Computed values

DFT-PBE gives Cu13Sr2Ba2 (R-3m, No. 166) a ΔE_f of -0.02 eV per atom.

DFT-r2SCAN predicts that BaPd2Si (Cmcm) has a ΔE_f of -0.73 eV per atom.

r²SCAN+rVV10 predicts that NbCsO3 (I4/mmm, No. 139) has a ΔE_f of -2.70 eV per atom.

r²SCAN+rVV10 gives EuPb2Bi2 (P-3m1) a ΔE_f of -0.39 eV per atom.